When MnAl(001) [P4/mmm] on top of TaAs(001) [I4₁md] is calculated with r2SCAN+rVV10, the work of separation is 2.57 J/m^2.
We ran r2SCAN+rVV10 on FeCo(110) [Pm3̄m] on top of Pb₂ZrTiO₆(100) [I4mm] [perovskite (110)] (remark: this method failed a lab check: work of separation) and found that its work of separation is 1.75 J/m^2.
When Cu₂O(110) [Pn3̄m] on top of Cu₂CdGeTe₄(110) [I4̄2m] is calculated with r2SCAN+rVV10, the work of separation is 0.80 J/m^2 and the interface dipole (ID) is -0.17 eV.
We ran r2SCAN+rVV10 on TbMg(100) [Pm3̄m] on top of TaP(001) [I4₁md] (remark: the work of separation and contact potential missed their lab checks) and found that its work of separation is 2.58 J/m^2 and its smallest cross-interface atomic separation is 2.60 Å.
When CaIn₂P₂(0001) [P6₃/mmc] on top of Ge(111) [Fd3̄m] is calculated with r2SCAN+rVV10, the work of separation is 2.60 J/m^2 and the interface dipole (ID) is -0.45 eV.
We ran r2SCAN+rVV10 on SiO₂(100) [I4̄2d] on top of CdS(110) [F4̄3m] and found that its work of separation is 0.60 J/m^2 and its interface dipole (ID) is -0.04 eV.
We ran r2SCAN+rVV10 on ScBO₃(101̄4) [R3̄c] on top of SiO₂(001) [P4₁2₁2] and found that its work of separation is 1.35 J/m^2.
We ran r2SCAN+rVV10 on CuI(110) [F4̄3m] on top of SiO₂(011̄1) [P3₂21] and found that its work of separation is 0.14 J/m^2, its smallest cross-interface atomic separation is 3.36 Å and its interface dipole (ID) is 0.01 eV.
When P42/mcm AgTaF6(102) on P3121 GeO2(10-11) is calculated with r2SCAN+rVV10, the work of separation is 0.39 J/m^2 and the interface dipole (ID) is 0.89 eV.
We ran r2SCAN+rVV10 on I41md NbP(001) on C2/m MgMoO4(110) (remark: this method failed a lab check: work of separation) and found that its work of separation is 0.49 J/m^2.
We ran r2SCAN+rVV10 on NaRhO₂(0001) [R3̄m] on top of 4H SiC(0001)A and found that its work of separation is 0.99 J/m^2, its smallest cross-interface atomic separation is 2.55 Å and its interface dipole (ID) is -3.22 eV.
We ran r2SCAN+rVV10 on ZnTe(100) [F4̄3m] on top of Ba₃P₄(110) [Fdd2] and found that its work of separation is 0.70 J/m^2 and its interface dipole (ID) is 2.46 eV.
We ran r2SCAN+rVV10 on Pm-3n W(111) on R3m Sb2TeSe2(0001) (remark: this method failed a lab check: work of separation) and found that its work of separation is 2.92 J/m^2.
When BaAg₂(011) [Imma] on top of SiO₂(100) [I4̄2d] is calculated with r2SCAN+rVV10 (remark: this method failed a lab check: work of separation), the work of separation is 1.24 J/m^2.
We ran r2SCAN+rVV10 on Cu₃NbS₄(110) [P4̄3m] on top of BN(110) [F4̄3m] and found that its work of separation is 0.36 J/m^2.
When HfO₂(101) [P4₂/nmc] on top of Ga₂S₃(010) [Cc] is calculated with r2SCAN+rVV10, the work of separation is 1.07 J/m^2 and the interface dipole (ID) is -1.11 eV.